Crystal  Case  Theory  Remark  ¹⁷O NMR quadrupolar coupling parameter C_Q [MHz]  EFG tensor asymmetry
reduced-density amorphous InGaZnO4 (ρ = 5.24 g cm⁻³)  O atom (bonded to 3 Ga at 1.86 to 1.88 Å), sample 7, generated by quenching, no defect introduced  DFT-r2SCAN  such values missed their lab check; a learned potential made the glass  6.33  0.14